Calculated properties

amorphous In-Ga oxide (In:Ga = 3:1), O atom (bonded to 4 In; to 3 In without the defect; 2.56 Å from the defect) at an O vacancy holding two H (charge 0; as two H on metals; the missing O was bonded to 3 In; nearest metals In at 1.9 Å, In at 2.1 Å, In at 2.1 Å, In at 3.7 Å and In at 3.7 Å) by LAK on r²SCAN geometries (remark: such values missed their lab check; a learned potential made the glass) → electric quadrupole coupling constant C_Q of the O-17 nucleus -2.15 MHz
InGaZnO4 in the amorphous phase, O atom (bonded to 1 In, 1 Ga and 1 Zn at 1.84 to 2.08 Å), defect-free, quenched sample 7 by HSE06 on r²SCAN geometries (remark: such values missed their lab check; a learned potential made the glass) → electric quadrupole coupling constant C_Q of the O-17 nucleus 4.10 MHz
a-InGaZnO (In:Ga:Zn = 2:1:1), O atom (bonded to 1 In, 1 Ga and 1 Zn at 1.80 to 2.17 Å), defect-free, quenched sample 3 by HSE06 on r²SCAN geometries (remark: such values missed their lab check; a learned potential made the glass) → electric quadrupole coupling constant C_Q of the O-17 nucleus 4.01 MHz
amorphous Ga-Zn oxide (Ga:Zn = 1:5), O atom (bonded to 4 Zn; 3.94 Å from the defect) at interstitial H (charge -1; as H on metal; nearest metals Zn at 1.7 Å, Zn at 1.8 Å, Zn at 2.6 Å, Zn at 3.3 Å and Zn at 3.3 Å) by HSE06 on r²SCAN geometries (remark: such values missed their lab check; a learned potential made the glass; usually not the lowest form at this charge) → electric quadrupole coupling constant C_Q of the O-17 nucleus 2.76 MHz
amorphous In-Ga-Zn oxide (In:Ga:Zn = 4:1:1), O atom (bonded to 3 In and 1 Ga at 2.05 to 2.30 Å), defect-free, quenched sample 4 by HSE06 on r²SCAN geometries (remark: such values missed their lab check; a learned potential made the glass) → electric quadrupole coupling constant C_Q of the O-17 nucleus 2.49 MHz
a-InGaZnO (In:Ga:Zn = 10:1:1), O atom (bonded to 4 In; 3.68 Å from the defect) at interstitial H (charge -1; as a hydroxyl; nearest metals In at 2.6 Å, Ga at 2.7 Å, In at 2.7 Å, In at 2.7 Å and In at 2.8 Å) by LAK on r²SCAN geometries (remark: such values missed their lab check; a learned potential made the glass; it may ionize in a larger cell; metals trap two of the electrons, and in HSE06 such forms are almost never as stable as charge +1) → electric quadrupole coupling constant C_Q of the O-17 nucleus 1.87 MHz
a-InGaZnO (In:Ga:Zn = 1:3:6), O atom (bonded to 1 Ga and 2 Zn; 3.27 Å from the defect) at interstitial H (charge +1; as a hydroxyl; nearest metals Zn at 2.4 Å, Ga at 2.5 Å, Zn at 2.6 Å, Zn at 2.8 Å and Zn at 2.9 Å) by r²SCAN (remark: such values missed their lab check; a learned potential made the glass) → electric quadrupole coupling constant C_Q of the O-17 nucleus 5.45 MHz, η (EFG) 0.22
amorphous GaZnO_x (Ga/Zn = 1/2), O atom (bonded to 1 Ga and 3 Zn; to 2 Ga and 1 Zn without the defect; 2.66 Å from the defect) at an O vacancy (charge +2; the missing O was bonded to 2 Ga and 2 Zn; nearest metals Zn at 1.6 Å, Zn at 2.1 Å, Ga at 2.4 Å, Ga at 2.9 Å and Zn at 3.1 Å) by HSE06 on r²SCAN geometries (remark: such values missed their lab check; a learned potential made the glass; includes a lasting rearrangement of the glass) → electric quadrupole coupling constant C_Q of the O-17 nucleus 2.64 MHz
a-InGaZnO (In:Ga:Zn = 3:1:1), O atom (bonded to 2 Ga and 1 Zn at 1.80 to 1.95 Å), defect-free, quenched sample 2 by r²SCAN with semicore states (remark: such values missed their lab check; a learned potential made the glass) → electric quadrupole coupling constant C_Q of the O-17 nucleus 4.81 MHz
In2O3 in the amorphous phase, O atom (bonded to 3 In at 2.06 to 2.10 Å), defect-free, quenched sample 3 by LAK on r²SCAN geometries (remark: such values missed their lab check; a learned potential made the glass) → electric quadrupole coupling constant C_Q of the O-17 nucleus 3.67 MHz
a-InGaZnO (In:Ga:Zn = 3:1:2), O atom (bonded to 2 In and 2 Zn at 1.98 to 2.17 Å), defect-free, quenched sample 3 by LAK on r²SCAN geometries (remark: such values missed their lab check; a learned potential made the glass) → electric quadrupole coupling constant C_Q of the O-17 nucleus -2.69 MHz
amorphous In-Ga-Zn oxide (In:Ga:Zn = 4:2:3), O atom (bonded to 1 In, 1 Ga and 1 Zn; 3.57 Å from the defect) at an O vacancy (charge +2; the missing O was bonded to 1 In, 1 Ga and 1 Zn; nearest metals Zn at 2.2 Å, In at 2.2 Å, Ga at 2.3 Å, Zn at 3.3 Å and In at 3.4 Å) by HSE06 on r²SCAN geometries (remark: such values missed their lab check; a learned potential made the glass) → electric quadrupole coupling constant C_Q of the O-17 nucleus 2.92 MHz
a-InGaZnO (In:Ga:Zn = 2:1:3), O atom (bonded to 3 In and 1 Zn; 3.03 Å from the defect) at an O vacancy holding two H (charge 0; as two H on metals; the missing O was bonded to 1 In and 2 Zn; nearest metals Zn at 2.2 Å, In at 2.2 Å, Zn at 2.4 Å, In at 2.9 Å and Zn at 3.2 Å) by LAK on r²SCAN geometries (remark: such values missed their lab check; a learned potential made the glass) → electric quadrupole coupling constant C_Q of the O-17 nucleus 2.38 MHz
a-InGaZnO (In:Ga:Zn = 3:2:1), O atom (bonded to 3 In and 1 Ga; 3.29 Å from the defect) at an O vacancy (charge 0; the missing O was bonded to 2 In and 1 Ga; nearest metals In at 1.8 Å, In at 2.3 Å, Ga at 2.6 Å, Ga at 3.0 Å and Ga at 3.3 Å) by r²SCAN (remark: such values missed their lab check; a learned potential made the glass; it may ionize in a larger cell) → electric quadrupole coupling constant C_Q of the O-17 nucleus 2.03 MHz, η (EFG) 0.78
amorphous In-Ga oxide (In:Ga = 1:1), O atom (bonded to 2 In and 1 Ga; to 2 In and 2 Ga without the defect; 3.46 Å from the defect) at interstitial H (charge -1; as a hydroxyl; nearest metals In at 2.4 Å, Ga at 2.5 Å, In at 2.5 Å, In at 2.7 Å and Ga at 3.0 Å) by r²SCAN (remark: such values missed their lab check; a learned potential made the glass; metals trap two of the electrons, and in HSE06 such forms are almost never as stable as charge +1; includes a lasting rearrangement of the glass) → electric quadrupole coupling constant C_Q of the O-17 nucleus 4.33 MHz, η (EFG) 0.38
a-InGaZnO (In:Ga:Zn = 2:3:1), O atom (bonded to 2 In, 1 Ga and 1 Zn; 3.27 Å from the defect) at an O vacancy (charge 0; the missing O was bonded to 1 In, 1 Ga and 1 Zn; nearest metals Ga at 1.4 Å, Zn at 2.0 Å, In at 2.0 Å, In at 3.3 Å and Zn at 3.4 Å) by HSE06 on r²SCAN geometries (remark: such values missed their lab check; a learned potential made the glass) → electric quadrupole coupling constant C_Q of the O-17 nucleus -3.35 MHz
a-InGaZnO (In:Ga:Zn = 2:2:1), O atom (bonded to 2 In and 1 Ga at 1.80 to 2.12 Å) (the lower in coupling of 2 such), defect-free, quenched sample 2 by HSE06 on r²SCAN geometries (remark: such values missed their lab check; a learned potential made the glass) → electric quadrupole coupling constant C_Q of the O-17 nucleus -3.80 MHz
a-InGaZnO (In:Ga:Zn = 1:1:4), O atom (bonded to 1 In, 1 Ga and 2 Zn; 3.32 Å from the defect) at an O vacancy holding two H (charge +2; as one H on metal and a hydroxyl; the missing O was bonded to 1 In and 3 Zn; nearest metals Zn at 1.9 Å, Zn at 2.0 Å, Zn at 2.4 Å, In at 2.6 Å and Ga at 3.1 Å) by HSE06 on r²SCAN geometries (remark: such values missed their lab check; a learned potential made the glass) → electric quadrupole coupling constant C_Q of the O-17 nucleus -1.87 MHz
amorphous InZnO_x (In/Zn = 5/1), O atom (bonded to 3 In and 1 Zn; 3.37 Å from the defect) at an O vacancy (charge +2; the missing O was bonded to 4 In; nearest metals In at 2.1 Å, In at 2.2 Å, In at 2.4 Å, In at 2.8 Å and In at 3.6 Å) by HSE06 on r²SCAN geometries (remark: such values missed their lab check; a learned potential made the glass) → electric quadrupole coupling constant C_Q of the O-17 nucleus -2.51 MHz
amorphous InZnO_x (In/Zn = 1/3), O atom (neighbours Zn at 1.97 Å (which has 4 O), Zn at 1.98 Å (4 O), In at 2.09 Å (5 O), Zn at 2.37 Å (4 O); 2.52 Å from the defect) at an O vacancy holding one H (charge +1; as H on metal; the missing O was bonded to 1 In and 3 Zn; nearest metals Zn at 1.9 Å, Zn at 2.0 Å, In at 2.3 Å, Zn at 2.4 Å and Zn at 3.1 Å) by HSE06 on r²SCAN geometries (remark: such values missed their lab check; a learned potential made the glass) → electric quadrupole coupling constant C_Q of the O-17 nucleus 4.00 MHz, η (EFG) 0.71
a-InGaZnO (In:Ga:Zn = 1:2:1), O atom (bonded to 2 Ga and 1 Zn; 3.94 Å from the defect) at an O vacancy (charge 0; the missing O was bonded to 1 Ga and 3 Zn; nearest metals Zn at 1.5 Å, Zn at 1.6 Å, Zn at 1.6 Å, Ga at 2.7 Å and In at 3.5 Å) by HSE06 on r²SCAN geometries (remark: such values missed their lab check; a learned potential made the glass) → electric quadrupole coupling constant C_Q of the O-17 nucleus 5.58 MHz
a-InGaZnO (In:Ga:Zn = 1:3:2), O atom (bonded to 3 Ga at 1.84 to 1.89 Å), defect-free, quenched sample 5 by HSE06 on r²SCAN geometries (remark: such values missed their lab check; a learned potential made the glass) → electric quadrupole coupling constant C_Q of the O-17 nucleus 5.56 MHz